Computed values

formula, symmetry, case, functional, result
CsCdI2Br, Pmmm, uniaxial [010] strain of +1.2%, PET-MAD-S 1.6 (machine-learned potential), strain energy 0.658 meV per atom; uniaxial tensile stress (negative in compression) 0.467 GPa
NbMoN2, P-3m1, -1% uniaxial strain along [0001], PET-OMAD-S (machine-learned potential), strain energy 2.015 meV per atom; uniaxial tensile stress (negative in compression) -6.193 GPa
cuprite copper(I) oxide, -, under biaxial strain of +0.8% in the (001) plane, rigid-ion Morse (force field), strain energy -0.134 meV per atom; average in-plane stress (tensile positive) -0.211 GPa
Ga3NO3, P63/m, +1.2% biaxial strain in the (10-10) plane, DFT (PBEsol), strain energy 2.296 meV per atom; average in-plane stress (tensile positive) 2.469 GPa
ordered Mg0.5Zn0.5O, Pmc2_1, uniaxial [100] strain of -0.8%, DFT (LDA), strain energy 0.294 meV per atom; uniaxial tensile stress (negative in compression) -1.009 GPa
gallium nitride, -, under biaxial strain of +2.4% in the (11-20) plane, DFT (r2SCAN), strain energy 15.33 meV per atom; average in-plane stress (tensile positive) 9.106 GPa
wurtzite cadmium oxide, -, +2% biaxial (11-20) strain at constant perpendicular cell length, DFT (PBE), strain energy 7.809 meV per atom; average in-plane stress (tensile positive) 3.522 GPa
SnGe6Pb, Pm, +2% biaxial (100) strain at constant perpendicular cell length, MACE-MPA-0 (machine-learned potential), strain energy 7.730 meV per atom; average in-plane stress (tensile positive) 2.159 GPa